amorphous InGaZnO4 of low density (5.53 g/cm³), Zn atom (bonded to 4 O; 3.45 Å from the defect) at an O vacancy (charge 0; the missing O was bonded to 2 In, 1 Ga and 1 Zn; nearest metals Ga at 1.4 Å, Zn at 1.6 Å, In at 2.5 Å, In at 2.9 Å and Ga at 3.1 Å) by r²SCAN (remark: not checked against measurements; a learned potential made the glass; with the core hole its sign may differ) => initial-state Zn 1s binding energy relative to the average for zinc in the defect-free film -0.09 eV, ΔE_B(Zn 1s, initial state) with respect to the same site in the defect-free cell -0.07 eV